Computed values

NaS2Tl in R3m / PET-MAD-S 1.6 (machine-learned potential) / V/N 22.6 Å³/atom
AgLaO in P4/nmm / HSE06 (remark: without LO-TO splitting) / highest optical phonon frequency at Γ 443 cm⁻¹